Calculated properties

r2SCAN gives TaC (space group No. 225) (in tension along [100], other stresses relaxed) a relative change in volume ΔV/V$_{0}$ under 1% tensile strain of 0.7 %, a relative change in volume ΔV/V$_{0}$ under 2.5% tensile strain of 1.8 % and a relative change in volume ΔV/V$_{0}$ under 5% tensile strain of 3.5 %. RPBE at r2SCAN's lattice gives nitrogen at an interstitial site in zincite (ZnO) (charge +1, Cs symmetry, local vibrational mode: the 2nd highest of 2, mostly of atoms other than the defect's N, in a phonon gap) (remark: its lab check passed, but had no case like this) an ω$_{harm}$ of 349 cm^-1. ωB97X-D3(BJ) gives gaseous SiH3Cl⁻ (doublet, anion of: chlorosilane) (remark: the ion is at best metastable) a widest angle at silicon between two Si–H bonds of 107 degrees. rev-vdW-DF2 predicts that dissociation of adsorbed Ir(C$_{2}$H$_{4}$) into Ir* and C$_{2}$H$_{4}$* on Ir(211) has a r(Ir···C) of the scissile bond in the transition structure of 3.08 angstrom, a magnitude of the TS imaginary frequency with the slab atoms held fixed of 95 cm^-1, a net Bader charge on the adsorbate in the activated complex of -0.08 e and a ZPE correction to the forward barrier of -0.02 eV.